Computed values

With hybrid DFT (HSE06), we obtain for a tetragonal K2MgSnTe4(100) slab [I-42m] (slab thickness = 4.3 Å) a surface energy of 0.16 J/m².

With DFT (r2SCAN), we obtain for monoclinic Al3Au7La2 [P2/m] a density of states within about 0.4 eV of the Fermi level of 0.433 states/eV per atom.